First-principles data

Q: What does r2SCAN+rVV10 give for W2Re2SSe7 (Pm) (+3.6% uniaxial strain along [100])?
A: The calculated band gap is 0.00 eV.

Q: What does PBE0@PBE give for zinc-blende HfC (remark: doubtful: the step to a band edge, which was taken from another method's bands, may not hold here)?
A: The calculated band gap is 1.55 eV.

Task: estimate the WC result for GeWO₅ (Amm2, orthorhombic).
Answer: calculated band gap 0.00 eV

Q: What does rSCAN give for Pb2HfTiO6 (Pmm2)?
A: The calculated band gap is 2.60 eV.